{"compound": "cubic caesium potassium antimonide", "system": "-2% biaxial strain parallel to (001)", "method": "BEEF-vdW", "calculated smallest direct gap [eV]": 0.875, "measured": "CsK2Sb (cubic, AlCu2Mn type, Fm-3m): band gap 1.0 eV (p-type)"}
{"compound": "BaAuGa3", "space_group": "I4mm", "method": "PET-OMat-S (machine-learned potential)", "elastic stiffness constant C44 [GPa]": 30.43, "Poisson's ratio νH in the Hill approximation": 0.282, "polycrystalline P-wave velocity [km s⁻¹]": 3.314, "speed of sound (shear waves, polycrystal) [km s⁻¹]": 1.827, "Debye temperature derived from elastic moduli [K]": 211.5}
{"compound": "Cs₂FeO₆Sr", "space_group": "Fm-3m", "method": "DFT-PBEsol", "remark": "not the ground state; doubtful", "lowest q = 0 optical phonon frequency ν_opt (minus sign if imaginary) [cm⁻¹]": -62.24}
{"compound": "AlAs₃Ga₃N", "space_group": "Pm", "system": "+1% biaxial strain parallel to (001)", "method": "DFT-HSE06", "V/N [Å3/atom]": 19.5}